r²SCAN run on tetragonal FeRh2Pt6 (P42/mnm) finished: μ_Fe = 3.51 μB, μ_Rh = 0.57 μB
r²SCAN run on Li3ScTi2Se6 (C2/m) finished: μ_Sc = 0.05 μB
r²SCAN run on Tl2BaIrO6 (Pmn21) finished: μ_Ir = 0.56 μB
r2SCAN+rVV10 run on trigonal KNaPuCl6 (P-31c) finished: μ_Pu = 3.85 μB
r2SCAN+U run on monoclinic Sr3Ca5Mn7FeO24 (Cm) finished: μ_Fe = 3.42 μB
r²SCAN run on Al3Np(BO3)4 (C2) finished: μ_Np = 3.45 μB
r2SCAN+rVV10 run on hexagonal ordered Ta0.5Nb0.5Te2 (P-6m2) finished: μ_Ta = 0.45 μB, μ_Nb = 0.62 μB
r²SCAN run on LaNpF6 (Imm2) finished: μ_Np = 3.51 μB
r²SCAN run on GaCr2V2S8 (Imm2) finished: μ_Cr = 2.70 μB, μ_V = 1.52 μB
r²SCAN run on Ba2ZnSbO6 (Fm-3m) finished: μ_O = 0.16 μB
r2SCAN+rVV10 run on monoclinic Rb2LiU2S6 (C2/m) finished: μ_U = 1.56 μB
r2SCAN+U run on orthorhombic LiMnPu2O8 (Cmmm) finished: μ_Mn = 3.27 μB, μ_Pu = 2.08 μB